vdW-DF3-opt1 run on GeNTi2 (R-3m) finished: density of states within about 0.2 eV of the Fermi level = 0.629 states/eV per atom, mean Fermi velocity = 4.002 10⁵ m/s
DFT (PBEsol) run on CaCu4Tl (F-43m) finished: volume = 15.4 Å³ per atom
r2SCAN meta-GGA run on CF2N2Sr2 (P-3m1), uniaxial strain ε = +1% along [1-100] finished: volume = 16.9 Å³ per atom
DFT (PBEsol) run on Al4Co5Ge (P4/mmm) finished: density of states within about 0.2 eV of the Fermi level = 0.521 states/eV per atom, spin polarisation near the Fermi level = 26.70 %, shear modulus (Hill average) = 97.24 GPa, Young's modulus (Hill average) = 249.6 GPa, elastic constant C11 = 289.4 GPa, elastic constant C12 = 142.2 GPa